Calculated properties

We ran optB88-vdW//r2SCAN+rVV10 on tricarbonyl(trimethylenemethane)ruthenium adsorbed on a full inhibitor layer of 3-hexyne (bound by hexyne → C6H9* + ½ H2; 3.3 per nm²), less one molecule per cell, on clean Mo(110) surface (in-plane cell area 1.54 nm²) (remark: not checked against measurements) and found that its energy of molecular adsorption, with negative values meaning bound is -1.24 eV.
We ran HSE06-D3(BJ)//r2SCAN+rVV10 on MoO2Cl2 adsorbed on a full inhibitor layer of aniline (bound by aniline + OH* → C6H6N* + H2O; 4.3 per nm²), less one molecule per cell, on amorphous InGaZnO4 with 6.9 OH/nm² (in-plane cell area 1.16 nm²) (remark: not checked against measurements; one patch of a glass that a learned potential made; the slab has a lower form) and found that its energy of molecular adsorption, with negative values meaning bound is -1.22 eV.
When RuO4 adsorbed on a full inhibitor layer of ethanethiol (bound by EtSH → C2H5S* + ½ H2; 6.1 per nm²) on clean Cu(111) surface (in-plane cell area 1.48 nm²) is calculated with rev-vdW-DF2//r2SCAN+rVV10 (remark: not checked against measurements; the adsorbed precursor is ionized, so this holds only at about one per cell), the energy of molecular adsorption, with negative values meaning bound is -0.85 eV.
We ran rev-vdW-DF2//r2SCAN+rVV10 on dichlorodimethylsilane adsorbed on clean (100) surface of TiN (in-plane cell area 1.16 nm²) (remark: not checked against measurements) and found that its energy of molecular adsorption, with negative values meaning bound is -1.30 eV.
We ran r2SCAN+rVV10 on Mo(CO)6 adsorbed on a full inhibitor layer of acetic acid (bound by AcOH + OH* → C2H3O2* + H2O; 3.4 per nm²) on amorphous SiO2 with 4.1 OH per nm² (1.45 nm² cell) (remark: not checked against measurements; one patch of a glass that a learned potential made; the slab has a lower form) and found that its energy of molecular adsorption, with negative values meaning bound is -0.70 eV.
When HfCl4 adsorbed on a full inhibitor layer of acetic acid (bound by AcOH + OH* → C2H3O2* + H2O; 3.9 per nm²) on amorphous Ta2O5 with 4.7 OH per nm² (1.27 nm² cell) is calculated with HSE06-D3(BJ)//r2SCAN+rVV10 (remark: not checked against measurements; one patch of a glass that a learned potential made; the slab has a lower form), the energy of molecular adsorption, with negative values meaning bound is -1.96 eV.
We ran r2SCAN+rVV10 on bis(ethylbenzene)molybdenum adsorbed on a full inhibitor layer of pyridine (bound by pyridine → C5H4N* + ½ H2; 4.7 per nm²) on bare W(110) (1.48 nm² cell) (remark: not checked against measurements; a structure isn't fully relaxed) and found that its energy of molecular adsorption, with negative values meaning bound is -0.78 eV.
We ran optB88-vdW//r2SCAN+rVV10 on RuO4 adsorbed on a full inhibitor layer of 2,2,6,6-tetramethyl-3,5-heptanedione (enol) (bound by Hthd + NH2* → C11H19O2* + NH3; 1.7 per nm²), less one molecule per cell, on a-Si3N4 surface bearing 4.3 NH2 groups and 4.3 NH groups per nm² (in-plane cell area 1.16 nm²) (remark: not checked against measurements; one patch of a glass that a learned potential made; the reference layer relaxed to a lower form; the slab has a lower form) and found that its energy of molecular adsorption, with negative values meaning bound is -0.89 eV.
When MoCl5 adsorbed on a full inhibitor layer of butanethiol (bound by BuSH + OH* → C4H9S* + H2O; 5.7 per nm²) on native cobalt oxide, modelled as wurtzite CoO(0001) with 5.7 bridging OH/nm² (in-plane cell area 1.40 nm²) is calculated with rev-vdW-DF2//r2SCAN+rVV10 (remark: not checked against measurements; this method nearly closes the oxide's gap), the energy of molecular adsorption, with negative values meaning bound is -0.72 eV.
We ran optB88-vdW//r2SCAN+rVV10 on bis(ethylcyclopentadienyl)ruthenium adsorbed on a full inhibitor layer of butylphosphonic acid (bound by BuPO3H2 + OH* → PC4H10O3* + H2O; 5.6 per nm²) on Cu native-oxide surrogate, Cu2O(100) with 5.6 bridging OH per square nanometer (in-plane cell area 1.43 nm²) (remark: not checked against measurements; crowded by its periodic images) and found that its energy of molecular adsorption, with negative values meaning bound is -0.70 eV.
When tricarbonyl(trimethylenemethane)ruthenium adsorbed on a full inhibitor layer of butylphosphonic acid (bound by BuPO3H2 + OH* → PC4H10O3* + H2O; 1.4 per nm²), less one molecule per cell, on amorphous WO3 with 4.1 OH per nm² (a model of tungsten's native oxide) (1.46 nm² cell) is calculated with r2SCAN+rVV10 (remark: not checked against measurements; one patch of a glass that a learned potential made), the energy of molecular adsorption, with negative values meaning bound is -0.75 eV.
We ran HSE06-D3(BJ)//r2SCAN+rVV10 on MoO2Cl2 adsorbed on a full inhibitor layer of butylamine (bound by BuNH2 + OH* → C4H10N* + H2O; 3.6 per nm²), less one molecule per cell, on amorphous Al2O3 with 7.2 OH/nm² (in-plane cell area 1.11 nm²) (remark: not checked against measurements; one patch of a glass that a learned potential made; the slab has a lower form) and found that its energy of molecular adsorption, with negative values meaning bound is -1.33 eV.
We ran optB88-vdW//r2SCAN+rVV10 on bis(acetylacetonato)dioxomolybdenum adsorbed on amorphous MoO3 with 4.1 OH per nm² (a model of molybdenum's native oxide) (1.46 nm² cell) (remark: not checked against measurements; one patch of a glass that a learned potential made) and found that its energy of molecular adsorption, with negative values meaning bound is -1.93 eV.
We ran optB88-vdW//r2SCAN+rVV10 on bis(ethylcyclopentadienyl)ruthenium adsorbed on a full inhibitor layer of HCOOH (bound by HCOOH → CHO2* + ½ H2; 7.6 per nm²), less one molecule per cell, on clean Ru(0001) surface (in-plane cell area 1.57 nm²) (remark: not checked against measurements) and found that its energy of molecular adsorption, with negative values meaning bound is -1.00 eV.
We ran r2SCAN+rVV10 on BCl3 adsorbed on Si(100)-(2×1):H with one H per dimer atom (in-plane cell area 1.18 nm²) (remark: not checked against measurements) and found that its energy of molecular adsorption, with negative values meaning bound is -0.26 eV.
When (dimethylamino)trimethylsilane adsorbed on Cl-terminated monoclinic HfO2(-111) (2.3 terminal and 6.9 bridging Cl nm⁻²) (in-plane cell area 1.31 nm²) is calculated with r2SCAN+rVV10 (remark: not checked against measurements; includes the strain of a crowded layer), the energy of molecular adsorption, with negative values meaning bound is -0.51 eV.
When (tert-butyl)phosphine adsorbed on bare Si0.5Ge0.5(100) in the p(2×2) buckled-dimer reconstruction (in-plane cell area 1.22 nm²) is calculated with HSE06-D3(BJ)//r2SCAN+rVV10 (remark: not checked against measurements; one random arrangement of the alloy), the energy of molecular adsorption, with negative values meaning bound is -1.97 eV.
We ran ωB97M-V//r2SCAN+rVV10 on MoO2Br2 adsorbed on m-ZrO2(-111) hydroxylated with 4.5 bridging OH nm⁻² (in-plane cell area 1.33 nm²) (remark: not checked against measurements; includes a rearrangement of the surface; the adsorbed molecule has a nearly broken bond) and found that its energy of molecular adsorption, with negative values meaning bound is -2.77 eV.
We ran rev-vdW-DF2//r2SCAN+rVV10 on HfCl4 adsorbed on a full inhibitor layer of bis(dimethylamino)dimethylsilane (bound by SiMe2(NMe2)2 → SiC4H12N* + C2H6N*; 1.3 per nm²) on bare C54 TiSi2(001) surface (in-plane cell area 1.57 nm²) (remark: not checked against measurements; it binds more strongly between the inhibitors; the slab has a lower form) and found that its energy of molecular adsorption, with negative values meaning bound is -0.32 eV.